DFT results

Calculations on Mg2HfFeRh4 in P4/mmm with DFT-r2SCAN yield an interband imaginary permittivity ε″ at 0.5 eV of 29, an interband imaginary permittivity ε″ at 0.75 eV of 38, an interband imaginary permittivity ε″ at 1 eV of 42, an interband imaginary permittivity ε″ at 1.25 eV of 35, an interband imaginary permittivity ε″ at 1.5 eV of 28 and an interband imaginary permittivity ε″ at 2 eV of 21.